Calculated properties

Within DFT-PBEsol, V2RhGa [I4/mmm] is found to have a formation energy of -0.42 eV per atom.
Within r2SCAN+SOC, a (010)-oriented TaNbMoP3 surface [Cm] (6.5 Å thick layer) (remark: doubtful: it includes the strain energy of another functional's geometry) is found to have a surface energy of 2.50 J/m².